Simulation summary

1. alpha-silicon nitride, calcium incorporated on the silicon sublattice, Wyckoff position 6c at (0.08, 0.51, 0): r2SCAN with HSE06 band edges unpaired-spin count for q = -1 1, unpaired-spin count for q = -2 0.00
2. trigonal BaF6GaIn (P3m1, no. 156), vacancy on the fluorine sublattice, crystallographic site 3d, (x, y, z) = (0.51, 0.49, 0.9): r2SCAN with HSE06 band edges unpaired-spin count for q = +1 0.00, unpaired-spin count for q = 0 1, unpaired-spin count for q = -1 0.00
3. Ba3Sc(CO3)F7 (Cmcm), Mg on Sc's site: r2SCAN with HSE06 band edges unpaired-spin count for q = 0 1, unpaired-spin count for q = -1 0.00
4. cubic CdCl8Na6 (Fm-3m, no. 225), magnesium incorporated on the sodium sublattice: r2SCAN with HSE06 band edges (remark: further charges may be stable) unpaired-spin count for q = +1 0.00, unpaired-spin count for q = 0 1
5. CaAl2Si2-type As2BaMg2 (P-3m1, no. 164), vacancy on the magnesium sublattice: r2SCAN+rVV10 with HSE06 band edges unpaired-spin count for q = -1 1, unpaired-spin count for q = -2 0.00
6. monoclinic AlBaNbO5 (C2/c, no. 15), fluorine incorporated on the oxygen sublattice, crystallographic site 8f, atomic coordinates (0.2, 0.43, 0.9): r2SCAN with HSE06 band edges (remark: further charges may be stable) unpaired-spin count for q = +1 0.00, unpaired-spin count for q = 0 1
7. tetragonal BeHg4Se5 (I-4, no. 82), vanadium incorporated on the mercury sublattice: r2SCAN+rVV10 with HSE06 band edges (remark: further charges may be stable) unpaired-spin count for q = +1 2
8. karrooite (MgTi2O5) (Cmcm), Nb on Ti's site: r2SCAN with HSE06 band edges (remark: further charges may be stable) unpaired-spin count for q = +1 0.00, unpaired-spin count for q = 0 1